{"compound": "ordered Ga₀.₅Al₀.₅As", "space_group": "Cc", "method": "PBE", "remark": "doubtful: it includes the strain energy of another functional's geometry", "formation enthalpy [eV per atom]": -0.40}
{"compound": "AuGa2", "space_group": "Fm-3m", "method": "r2SCAN", "formation enthalpy [eV per atom]": -0.25}
{"compound": "Li₂RbSb", "space_group": "Fm3̄m", "method": "PBEsol", "formation enthalpy [eV per atom]": -0.50}
{"compound": "ZnCdAsCl", "space_group": "P3m1", "method": "LDA", "formation enthalpy [eV per atom]": -0.42}
{"compound": "Ag₂Br₃", "space_group": "R3̄c", "method": "PBEsol", "formation enthalpy [eV per atom]": -0.38}
{"compound": "ordered VS₁.₅Se₀.₅", "space_group": "P6̄m2", "system": "20% unlike-species pairs, P6̄m2 ordering", "method": "r2SCAN", "remark": "doubtful: it includes the strain energy of another functional's geometry", "formation enthalpy [eV per atom]": -0.98}
{"compound": "Sc2PbHfO6", "space_group": "Pmn21", "method": "r2SCAN", "remark": "doubtful: it includes the strain energy of another functional's geometry", "formation enthalpy [eV per atom]": -3.30}
{"compound": "Hf₃Si₄N₇", "space_group": "Immm", "method": "PBE", "formation enthalpy [eV per atom]": -0.47}
{"compound": "Sn₅C₃Ge₂", "space_group": "R3m", "method": "PET-OMAD-S (machine-learned potential)", "formation enthalpy [eV per atom]": 0.64}
{"compound": "HfGeO₄", "space_group": "I4̄m2", "method": "PBEsol", "formation enthalpy [eV per atom]": -2.62}
{"compound": "SnHfO₄", "space_group": "P4̄m2", "method": "PBE", "formation enthalpy [eV per atom]": -2.50}
{"compound": "TiZr₂TaO₈", "space_group": "C2/m", "method": "PBEsol", "formation enthalpy [eV per atom]": -3.18}
{"compound": "Hf₃GeO₈", "space_group": "P2/m", "method": "MACE-MPA-0 (machine-learned potential)", "formation enthalpy [eV per atom]": -3.18}
{"compound": "NiCoFe", "space_group": "P3m1", "method": "PBE", "formation enthalpy [eV per atom]": 0.02}
{"compound": "B2 AgGd", "space_group": "Pm-3m", "method": "MACE-MPA-0 (machine-learned potential)", "formation enthalpy [eV per atom]": -0.31}
{"compound": "ordered ZnS₀.₆Se₀.₄", "space_group": "R3m", "method": "PET-OMat-S (machine-learned potential)", "formation enthalpy [eV per atom]": -0.76}
{"compound": "ordered Ta₀.₅Nb₀.₅N", "space_group": "P6̄m2", "method": "revTPSS", "formation enthalpy [eV per atom]": -1.23}
{"compound": "GaY₃N₄", "space_group": "R3̄m", "method": "PBEsol", "remark": "doubtful: it includes the strain energy of another functional's geometry", "formation enthalpy [eV per atom]": -1.40}
{"compound": "ZnYPO", "space_group": "R3̄m", "method": "MACE-MPA-0 (machine-learned potential)", "formation enthalpy [eV per atom]": -1.93}
{"compound": "MoNbTi₂S₈", "space_group": "C2/m", "method": "PBEsol", "formation enthalpy [eV per atom]": -1.08}
{"compound": "CdLiH₂", "space_group": "P4/mmm", "method": "LAK", "formation enthalpy [eV per atom]": 0.10}
{"compound": "W₂LaNaO₈", "space_group": "I4̄", "method": "PBEsol", "remark": "doubtful: it includes the strain energy of another functional's geometry", "formation enthalpy [eV per atom]": -2.57}
{"compound": "Zr₂HfSr₃O₉", "space_group": "P4/mmm", "method": "LAK", "remark": "doubtful: it includes the strain energy of another functional's geometry", "formation enthalpy [eV per atom]": -3.65}
{"compound": "ScGaBN₃", "space_group": "Amm2", "method": "rVV10", "formation enthalpy [eV per atom]": -0.58}